First-principles data

Th diffusion along the Σ11 [1-10] symmetric tilt boundary with a (113) boundary plane in fcc Ir
functional: RPBE
remark: the same calculation in r2SCAN missed its lab check
substitutional Th energy relative to the most stable Th site there: 1.50 eV
energy of the Th_Ir–V_Ir pair relative to the most stable Th state there: 0.00 eV